Simulation summary

According to HSE06 on r2SCAN geometries, a Ga atom (bonded to 5 O; 3.77 Å from the defect) at an O vacancy holding one H (charge +1; as H on metal; the missing O was bonded to 3 Ga; nearest metals Ga at 2.0 Å, Ga at 2.0 Å, Ga at 2.2 Å, Ga at 3.1 Å and Ga at 3.3 Å) in non-crystalline Ga₂O₃ (remark: such values missed their lab check; a learned potential made the glass) has a ⁷¹Ga quadrupolar coupling constant C_Q of 29.7 MHz.

According to HSE06-D3(BJ)//r2SCAN+rVV10, the etch step (*Si)2(*SiH)Si• + CF4(g) → (*Si)2(*SiH)SiF + CF3(g) (the dangling bond taking F from CF4) on Si(100)-(2×1), with one H on each dimer atom (1.18 nm² cell) (remark: not checked against measurements) has an E_ads of the reactant (negative if bound) of -0.15 eV, a net energy change from isolated reactants to isolated products of -0.15 eV, a reaction energy ΔE_r (free reactants to adsorbed products, desorption excluded) of -0.28 eV and a desorption energy of the gas-phase product of 0.13 eV.

According to HISS, near-interfacial V_O in an amorphous ZrO₂/Al₂O₃ bilayer, both layers amorphous (0.6 Å into the amorphous ZrO2 from interface 1, total charge +2, reaction: H in the O vacancy + H on a nearby anion → the vacancy + H2) (remark: one path at one site in one model; the vacancy has moved by the end; the reactants have a lower arrangement; the products have a lower arrangement; not checked against measurements) has a reaction energy (negative = exothermic) of -1.06 eV.

According to r2SCAN ΔSCF on r2SCAN+rVV10 geometries, a C atom (bonded to H and 2 O) of intact adsorbed HCOOH on bare Si0.5Ge0.5(100), with buckled dimers (p(2×2)) (coverage 0.82 per nm²) (remark: not checked against measurements; one random arrangement of the alloy; less sure, as electrons probably drifted into a level that the hole pulls down) has a ΔBE(C 1s) vs. C bonded to H and 2 O in HCOOH(g) of -2.51 eV and a final-state relaxation contribution to the C 1s core-level binding-energy shift vs. gaseous HCOOH (C bonded to H and 2 O) of -4.81 eV.

According to ωB97M-V/C-PCM//B3LYP-D4, the reaction of HOCl with Ge(SiH₃)₄ in water to give HCl and Ge(SiH₃)₃(OSiH₃) (undissociated species, c = 1 mol/L, pure H2O as implicit solvent only) (remark: checked against only a few measurements) has a reaction free energy at 25 °C of -316.9 kJ/mol.

At the HSE06 hybrid DFT level, S-decorated O vacancy near the interface of amorphous HfO₂ on amorphous InGaZnO₄ (at a depth of 0.0 Å in amorphous HfO₂ from interface 1) (remark: one site in one model; this method missed its lab check) shows a Fermi contact coupling of 33S at the atom carrying the most spin, charge state +1 of 16.5 MHz.

At the r2SCAN meta-GGA level, monoclinic (P21/c) Hf0.75Zr0.25O2 with Gd on 12.5% of the cation sites and compensating vacancies on 3.12% of the O sites (stress-free, one quasi-random Hf21Zr7Gd4O62 cell) (remark: not checked against measurements) shows a shortest axis of the pseudocubic unit cell of 5.177 Å, a pseudocubic lattice parameter b_pc, with a_pc ≤ b_pc ≤ c_pc of 5.224 Å and a long-axis lattice parameter of the pseudocubic cell of 5.337 Å.

According to optB88-vdW//rev-vdW-DF2, H2 adsorbed on Mo(321) precovered with 7.2 Cl per nm² (1.11 nm² cell) (remark: a rough estimate, and no saddle) has an energy cost of forcing the molecule through the layer, with respect to the gas of 0.30 eV.

At the ωB97M-V/SMD//B3LYP-D4 level, H₃O⁺-mediated Si–Ge bond hydrolysis in SiH(OH)₂–GeH₃ (SiGe cluster model) in aqueous solution (3 more waters included explicitly, 1 mol dm⁻³ etchant, proceeds directly with no adduct) (remark: this method missed its lab check; probably too high, as the hydronium must stay beside the bond) shows an electronic energy ΔE of the prereaction complex referenced to the free reactants of -39.5 kJ/mol, an electronic energy of the first transition state relative to the separated reactants (Si-O forms, Si-Ge breaks and H transfer) of 58.0 kJ/mol, an electronic energy ΔE of the intermediate (scissile bond broken, incoming group attached to the center) with respect to the free reactants of 35.7 kJ/mol, an electronic energy of TS2 (2 H transfers) relative to the separated reactants of 43.9 kJ/mol and an E_el(product complex) − E_el(separated reactants) of -120.8 kJ/mol.

At the DD-PBE0 on HSE06 geometries level, hydrogen in an interstitial position next to substitutional zirconium on the aluminum site (Hᵢ–Zr_Al) in sapphire (Al₂O₃) (charge -1, spin 1/2, about C1 symmetry, nucleus: Zr with 1 H at 1.77 Å and 6 O at 2.07 to 2.22 Å, part of the defect and with the most spin) shows a Voronoi atomic spin population ρ of 0.659 electrons.

At the r2SCAN+rVV10 level, (001)-oriented polar orthorhombic ZrO₂ (space group Pca2_1) between short-circuited (110)-oriented tungsten electrodes (8 cation planes thick, bcc W strained to fit the film, abrupt single-domain model, polarization counted from cubic fluorite, with 1/2 O removed and 1/2 N added for each outermost cation at its top interface, polarized toward the top interface, at the interface that the polarization points away from) (remark: not checked against measurements) shows a vertical distance between the outermost film cations and the electrode's surface plane of 2.78 Å, an electrode rumpling (first atomic layer) of 0.22 Å, an areal Bader charge density of the nearer half of the electrode of 2.99 e/nm², a mean O Bader charge (outermost O sites of the film) of -1.26 e and a max. height of film O above the film's terminating cation layer of 1.39 Å.

According to r2SCAN meta-GGA, an O atom (bonded to 2 Ga and 1 Zn; 3.04 Å from the defect) at an O vacancy with one H 2.1 Å away (charge -1; as H on metal; the missing O was bonded to 3 Ga; the metals nearest to the vacant site are Ga at 1.5 Å, Ga at 1.7 Å, Ga at 2.5 Å, Ga at 3.5 Å and Zn at 3.5 Å) in amorphous Ga-Zn mixed oxide with a molar Ga-to-Zn ratio of 5:1 (remark: not checked against measurements; a learned potential made the glass; metals trap two of the electrons; without the cell's charged background, about 0.2 eV higher per unit of positive charge; with the core hole its sign may differ) has an initial-state oxygen 1s core-electron binding energy minus its mean value in the film without defects of -0.68 eV and an O 1s binding energy shift in the initial-state approximation, relative to the same atom without the defect of -0.47 eV.

At the HSE06 hybrid DFT level, an O vacancy holding one H in amorphous In-W oxide (In:W = 14:1) (site-averaged value) (remark: a learned potential made the glass; not checked against measurements; only 6 of 12 sites gave a value) shows an energy change per H on filling the vacancy from H₂ gas (negative if energy is released), charge state +2 when empty and +1 when filled, E_F = E_C of 0.33 eV.

According to GGA-PBEsol, the band of the antisymmetric deformation of CH3 bonded to Ga (2 modes per cell) at the reacting site after the step O-GaMe2* + H2O → O-GaMe(OH)* + CH4 (earlier: GaMe3 binds at O-H and loses Me as CH4) on OH-terminated amorphous InGaZnO₄ (6.9 OH nm⁻²) (1.2 nm² surface cell) (remark: not checked against measurements; one small patch, and a learned potential made the glass; the product may have lower forms) has an integrated IR absorption intensity per cell, polarised along the surface normal of 0.2 km/mol.

At the HSE06 hybrid DFT level, substitutional silver on the tin site (AgSn) in rutile SnO₂ (charge -1, spin 1, about D2h symmetry, nucleus: Sn with 6 O at 2.06 to 2.07 Å, 5.86 Å from the atom with the most spin, mean of 12 alike) (remark: the isotropic part lacks core polarization) shows an A(¹¹⁹Sn) principal value (smallest in magnitude) of 3.45 MHz, an A(¹¹⁹Sn) principal value (middle in magnitude) of 3.86 MHz and a largest-magnitude principal value of the ¹¹⁹Sn hyperfine tensor of 4.02 MHz.

At the TASK on r2SCAN geometries level, F-43m AlAs containing 3.4×10²⁰ cm⁻³ of Si_Al defects (1.56% of Al sites) (periodically doped with neutral impurities, r2SCAN cell parameters from before doping, excluding SOC) (remark: not checked against measurements) shows a free-electron-to-donor ratio n/N_D of 1.

According to harmonic transition-state theory on RPBE//rev-vdW-DF2, the reaction SiH4* → SiH3* + H* on Si-terminated tetragonal MoSi2(112) precovered with 3.6 (Cp) per nm² (supercell area of 1.65 nm²) (remark: the barrier may be too high, as the path starts above the reactants' lowest state; the layer rearranges into a higher form than its reference, and a lower one may exist; the search may have missed a lower arrangement of the layer) has a log10 γ (reaction probability per gas-phase collision with the surface, no blocking by the layer, 300 °C) of -16.9.

According to r2SCAN meta-GGA, Al₃Nb (space group #139) (D0₂₂ structure, equibiaxial tension in (110), normal direction relaxed) (remark: past the first instability in r2SCAN) has an out-of-plane strain at 14% biaxial strain of -2.4 %, an out-of-plane strain at 16% biaxial strain of -2.7 %, an out-of-plane strain at 18% biaxial strain of -2.9 %, an out-of-plane strain at 20% biaxial strain of -3.2 %, an out-of-plane strain at 22% biaxial strain of -3.4 % and an out-of-plane strain at 24% biaxial strain of -3.6 %.

At the HSE06-D3(BJ)//r2SCAN+rVV10 level, the reaction Zn* + F* + H(Me2amd)(g) → Zn(Me2amd)* + HF(g) (Me2amd = N,N'-dimethylacetamidinate) at the added Zn atom (originally bonded to 5 F) on ZnF2(110) with one added ZnF2 unit (1.65 nm² cell) (remark: not checked against measurements) shows a ΔE_rxn for the ligand-uptake step of -0.48 eV.

At the LAK on r2SCAN geometries level, bulk BAs (F-43m) in which Te substitutes for 6.25% of the As (N_Te = 2.3×10²¹ cm⁻³) (periodically doped with neutral impurities, r2SCAN cell parameters from before doping, excluding SOC) (remark: not checked against measurements) shows a Fermi level relative to the conduction band minimum in the rigid-band model of the undoped host with the same number of electrons of 0.436 eV and a g(E_F) of the undoped host in the rigid-band model at equal electron concentration of 9.3e+21 per eV per cm³.

According to r2SCAN meta-GGA, a missing oxygen atom next to substitutional germanium on the yttrium site (VO–GeY) in bixbyite Y₂O₃ (q = +1, 6-fold coordinated Y site, host Y–O bond lengths 2.25–2.33 Å) (remark: such values missed their lab check) has an initial-state ΔBE(O 1s) vs. defect-free crystal (single atom at r = 3.8 Å from defect center) of 0.25 eV, an initial-state ΔBE(O 1s) vs. defect-free crystal (single atom at r = 4.5 Å from defect center) of 0.24 eV, an initial-state ΔBE(O 1s) vs. defect-free crystal (single atom at r = 4.6 Å from defect center) of 0.31 eV and an initial-state ΔBE(O 1s) vs. defect-free crystal (single atom at r = 5.2 Å from defect center) of 0.52 eV.

At the r2SCAN meta-GGA level, an excess Re atom in non-crystalline Ru₅₀Ti₅₀ (initial guess: largest voids, structure relaxed, mean across sites) (remark: this method missed its lab check; a learned potential made the glass; other atoms move most in some hops; single hops understate the barrier to diffusion) shows an E_m of the easiest single hop of 1.01 eV.

At the r2SCAN molecular dynamics level, the recoil ejection of Si from the surface of bare 4H-SiC(11-20) (14.0 eV Si recoil perpendicular to and away from the surface, site 0.23 Å below the outermost atom, 3 Si–C surface bonds, cell area 1.07 nm², 0 K, one run) shows a Si kinetic energy perpendicular to the surface at 54.75 fs of 1.64 eV, a Si kinetic energy perpendicular to the surface at 69.74 fs of 1.07 eV and a Si kinetic energy perpendicular to the surface at 90.53 fs of 0.80 eV.

According to r2SCAN meta-GGA, an O atom (bonded to 1 Ga and 2 Zn; 2.94 Å from the defect) at an O vacancy holding one H (charge +1; as H on metal; the missing O was bonded to 1 Ga and 2 Zn; nearest metals Ga at 1.7 Å, Zn at 2.0 Å, Zn at 2.2 Å, Zn at 2.9 Å and Zn at 3.8 Å) in amorphous Ga-Zn mixed oxide with a molar Ga-to-Zn ratio of 1:1 (remark: such values missed their lab check; a learned potential made the glass) has a ¹⁷O NMR quadrupolar coupling parameter C_Q of 4.94 MHz and a quadrupolar asymmetry of 0.31.

At the r2SCAN-D4//ωB97X-D3(BJ) level, the gas-phase dissociative ionization e⁻ + SbMe2(OSiMe3) → SbMe2 + OSiMe3⁺ (rearranged) + 2 e⁻ (remark: not checked against measurements) shows a thermochemical onset at 0 K of 9.66 eV.

At the r2SCAN meta-GGA level, ZnTe (space group #216) (stretched along [110], otherwise unconstrained) shows a length of the most stretched Zn–Te bond at 12.5% tensile strain of 2.770 Å, a length of the most stretched Zn–Te bond at 15% tensile strain of 2.801 Å, a length of the most stretched Zn–Te bond at 17.5% tensile strain of 2.833 Å, a length of the most stretched Zn–Te bond at 20% tensile strain of 2.865 Å, a length of the most stretched Zn–Te bond at 22.5% tensile strain of 2.898 Å and a length of the most stretched Zn–Te bond at 25% tensile strain of 2.932 Å.

At the r2SCAN on r2SCAN+rVV10 geometries level, a surface Rh atom (bonded to 9 Rh, and to Ga of the adsorbate; level with the adsorbate-free surface's top heavy atom) beside intact adsorbed GaCl3 on bare Rh(111) (coverage 1.01 per nm²) (remark: at best metastable, as a reacted form is lower) shows an initial-state Bader charge of Rh (no core hole) of -0.26 e and a Q_Bader of Rh (final state, incl. core-hole charge) of -0.35 e.

According to r2SCAN meta-GGA, Si on B's site at the perfect screw dislocation in BN (space group #216) (b = 1/2⟨110⟩, line direction ⟨110⟩, lowest-energy core structure found, one defect per 10.2 Å of line) (remark: this method missed its lab check in Si) has a defect–dislocation binding energy for q = +1, positive for attraction of 1.00 eV.

At the RPBE//r2SCAN+rVV10 level, the reaction Ru(EtCp)2 → Ru(EtCp)* + EtCp* (dissociative adsorption) on clean (0001) surface of Ru (1.01 nm² supercell) (remark: r2SCAN+rVV10 missed its lab check on barriers; a higher saddle may lie on the way; crowded by its periodic images; the saddle covers only a later part of the step) shows a barrier height with respect to an intermediate of 0.43 eV, an apparent barrier referenced to separated reactants of 1.21 eV and a maximum uphill energy along the reaction pathway, from any state to any later one of 1.21 eV.

According to HSE06-D3(BJ)//r2SCAN+rVV10, the etch step (*N)2(*NH)Si(OH) + H2O(g) → (*N)2Si(OH)2···*NH2 (H2O adding across the Si-N back bond (to *NH)) on amorphous Si3N4 with 4.3 NH2 and 4.3 NH per nm² (at the Si that starts bonded to O at 1.64, N at 1.71, N at 1.79 and N at 1.86 Å, 1.16 nm² cell) (remark: one patch of a glass that a learned potential made; one site of one small amorphous model; the surface is metastable, as it has a lower form) has a calculated E_g of the thin slab before reaction, surface states included of 4.48 eV, a vacuum-aligned HOMO level of the starting slab of -5.36 eV and a lowest unoccupied level of the slab relative to the vacuum level before reaction of -0.88 eV.

At the optB88-vdW//rev-vdW-DF2 level, adsorbed NbBr₅ reacting with adsorbed H to give adsorbed NbBr₄ plus adsorbed HBr on the Si-terminated (10-12) surface of NbSi₂ precovered with 9.8 H per nm² (supercell area of 1.53 nm²) (remark: the same calculation in rev-vdW-DF2 missed its lab check on clean surfaces' barriers; the barrier may be too high, as the path starts above the reactants' lowest state; the saddle has no imaginary mode on a rigid slab; the layer rearranges into a higher form than its reference, and a lower one may exist; the clean surface's value is doubtful) shows a change in transition-state energy from the clean surface, with both energies relative to the gas of 1.72 eV.

At the GGA-PBEsol level, non-crystalline Ru₃₀Ta₄₅C₂₅ (generated by melt quenching) (remark: a learned potential made the glass) shows a minimum C–C nearest-neighbour separation of 2.59 Å, a d_min(C–Ru) of 1.95 Å, a d_min(C–Ta) of 2.05 Å, a minimum Ru–Ru nearest-neighbour separation of 2.34 Å, a d_min(Ru–Ta) of 2.36 Å and a minimum Ta–Ta nearest-neighbour separation of 2.67 Å.